Simulation summary

Task: estimate the PET-OMat-S (machine-learned potential) result for BaKO6Ta2 [Fm-3m].
Answer: isotropic aggregate VP 6.415 km/s, transverse wave speed cT in a polycrystalline solid 3.632 km/s and θD from the mean sound velocity 503.9 K